DFT results

1. ordered Ba0.5Sr0.5MgTaN3 (Pmmn, #59): r²SCAN mean surface energy of the equilibrium shape 0.72 J/m², share of the equilibrium shape on its main form of face 61 %, flatness of the equilibrium shape 2.84, elongation of the equilibrium shape 1.31, formation energy of a 5 nm particle -1.190 eV per atom